Task: estimate the r2SCAN+rVV10 result for SSeTe2Y4 (space group No. 10).
Answer: electronic density of states at the Fermi level N(EF) 0.31 per eV per atom

Task: estimate the r2SCAN result for Sc3VNi12 (space group P4/mmm).
Answer: n(Sc 3d) per atom summed over filled states 2.1, band center ε_3d − EF of occupied Sc states -2.58 eV, n(V 3d) per atom summed over filled states 3.9, band center ε_3d − EF of occupied V states -2.80 eV, n(Ni 3d) per atom summed over filled states 8.9 and band center ε_3d − EF of occupied Ni states -1.96 eV

Task: estimate the r2SCAN result for MgRhSn3 (space group No. 12).
Answer: EFG tensor eigenvalue Vzz for Mg 2.29 ×10²¹ V/m², asymmetry parameter of the electric field gradient at Mg 0.66, absolute value of the nuclear quadrupole coupling constant of magnesium 11.0 MHz, Mg NQR frequency ν_NQR (highest line) 3.08 MHz, EFG tensor eigenvalue Vzz for Rh 1.77 ×10²¹ V/m² and asymmetry parameter of the electric field gradient at Rh 0.89

Measurements on FNb3O7 (Cmmm) find a density of 4.37 g/cm³ (orthorhombic, calculated from X-ray cell).
Q: What does r2SCAN give for FNb3O7 (space group No. 65)?
A: The crystal density is 5.12 g/cm^3.

Q: What does r2SCAN+rVV10 give for AcCs3Se6Sm2 (space group No. 12)?
A: The atomic volume is 35 Å³ per atom.

Task: estimate the r2SCAN result for B3Nb2 (space group No. 63).
Answer: ρλ along the worst axis 14.8 ×10⁻¹⁶ Ω m²

Q: What does r2SCAN+SOC give for Cl6Ga4H (space group No. 31)?
A: The valence-band spin splitting is 0.00 meV and the conduction band spin-splitting energy is 26 meV.

Task: estimate the r2SCAN+rVV10 result for Br6CsCuSc (space group No. 1).
Answer: dNN(Cu–Br) 2.43 angstrom, dNN(Sc–Br) 2.53 angstrom and dNN(Cs–Br) 3.61 angstrom

Task: estimate the r2SCAN result for Ni4Sb (space group I4/m).
Answer: nearest-neighbour Ni–Ni distance 2.46 angstrom and dNN(Ni–Sb) 2.56 angstrom

Task: estimate the r2SCAN result for InIr5Ta4 (space group No. 47).
Answer: abs. cross section per particle volume (small sphere in water, 400–700 nm) 9.9 μm²/μm³ and abs. cross section per particle volume (small sphere in water, 700–1350 nm) 6.8 μm²/μm³

Task: estimate the r2SCAN result for Au3Ti4Zn2 (space group No. 12).
Answer: theoretical energy gap including spin-orbit interaction 0.00 eV

Task: estimate the r2SCAN result for CuGa3La2 (space group No. 25).
Answer: atomic volume 23 Å³ per atom

Task: estimate the r2SCAN+rVV10 result for C14H18O3 (space group No. 1).
Answer: shear elastic modulus 5.8 GPa, tensile modulus 14.7 GPa, Poisson's ratio (μ) 0.27, crystal density 1.33 g/cm^3, bulk modulus 10.2 GPa and universal anisotropy factor AU 1.5

Q: What does r2SCAN shifted to the HSE06 gap give for H6Mg2Ru (space group No. 225)?
A: The refractive index n (λ → ∞) is 2.18, the electronic part of the relative permittivity (εel) is 4.75, the refractive index n (λ = 589 nm) is 2.23, the Abbe value is 32, the lowest photon energy with direct absorption coefficient α_dir ≥ 1 μm⁻¹ is 5.42 eV and the theoretical E_onset − Eg is 0.88 eV.

Task: estimate the r2SCAN result for TaRuAu (space group I4mm).
Answer: EFG tensor eigenvalue Vzz for Ta 7.93 ×10²¹ V/m², asymmetry parameter of the electric field gradient at Ta 0.00, absolute value of the nuclear quadrupole coupling constant of tantalum 608 MHz, Ta NQR frequency ν_NQR (highest line) 130 MHz, EFG tensor eigenvalue Vzz for Ru -17.4 ×10²¹ V/m² and asymmetry parameter of the electric field gradient at Ru 0.00

Q: What does r2SCAN give for Al2FePd8 (space group No. 12)?
A: The atomic volume is 14 Å³ per atom.

In the lab, Te (P3121) shows a hole mass of 0.19 m_e (density-of-states).
Q: What does r2SCAN+rVV10 give for tellurium (space group No. 166)?
A: The n-type DOS effective mass is 0.36 m_e, the effective density of states for electrons at T = 300 K is 5.3e+18 cm⁻³, the energy separation between the two lowest conduction bands is 0.48 eV, the hole eff. mass is 0.43 m_e, the density-of-states mass md* for holes is 1.7 m_e and the effective density of states in the valence band at 300 K is 5.6e+19 cm⁻³.

Task: estimate the r2SCAN result for CoPt3 (space group Imm2).
Answer: ρλ along the worst axis 10.2 ×10⁻¹⁶ Ω m² and spin polarisation of the current 29 %

Q: What does r2SCAN give for As2EuMn2 (space group No. 164)?
A: The ρλ along the worst axis is 252 ×10⁻¹⁶ Ω m² and the spin polarisation of the current is 94 %.

Task: estimate the r2SCAN+rVV10 result for CoTiSe4 (space group P2/m).
Answer: n(Co 3d) per atom summed over filled states 7.7, band center ε_3d − EF of occupied Co states -1.80 eV, n(Ti 3d) per atom summed over filled states 2.7, band center ε_3d − EF of occupied Ti states -2.73 eV, n(Se 4p) per atom summed over filled states 4.4 and band center ε_4p − EF of occupied Se states -3.02 eV

Task: estimate the r2SCAN result for CuNi2Pd9 (space group No. 123).
Answer: theoretical electronic band gap 0.0 eV

Q: What does r2SCAN give for TaCoRhCu (space group Pmmm)?
A: The absolute value of the nuclear quadrupole coupling constant of copper is 12.7 MHz and the Cu NQR frequency ν_NQR (highest line) is 7.05 MHz.

Q: What does r2SCAN give for ScPd4Au4 (space group I4/mmm)?
A: The abs. cross section per particle volume (small sphere in water, 400–700 nm) is 16 μm²/μm³ and the abs. cross section per particle volume (small sphere in water, 700–1350 nm) is 5.0 μm²/μm³.

Task: estimate the r2SCAN result for As2CoTi3Zr3 (space group No. 189).
Answer: ρλ along the worst axis 33.2 ×10⁻¹⁶ Ω m²